A surface Mo atom (bonded to 10 Mo, and to C of the adsorbate; level with the adsorbate-free surface's top heavy atom; one of 8 alike) beside the adsorbed product of the step AlMe* → Al* + Me* (earlier: AlMe3 monomer dissociates at its bond to Me, then the fragment gives Me to the face) on clean Mo(110) surface (θ = 0.89 nm⁻²) was studied in r2SCAN ΔSCF on r2SCAN+rVV10 geometries (remark: its lab check passed, but had no case like this; the product may have lower forms), where its Mo 3d5/2 core-electron binding energy (CEBE) from EF on a scale anchored to one measured line equals 227.74 eV, its Mo 3d5/2 chemical shift referenced to the substrate's own Mo 3d5/2 line equals -0.16 eV, its Mo 3d5/2 XPS shift due to initial-state effects, measured from the substrate's own peak equals -0.03 eV and its final-state relaxation term in BE(Mo 3d5/2) − BE(substrate Mo 3d5/2) equals -0.13 eV.